formula	case	theory	remark	shortest bond length Cl-W (to the surface) [Å]	longest bond length Cl-W (to the surface) [Å]	height above the adsorbate-free surface's top heavy atom [Å]
W(110) slab with a p(2×1) array of O adatoms in threefold-coordinated hollows (½ monolayer)	Cl atom (bonded to 3 W of the surface) of reacted HfCl4 (split into Cl3Hf (on O and W) and Cl (on W)), coverage = 0.88/nm2	r2SCAN+rVV10	other products may be lower	2.47	2.68	0.8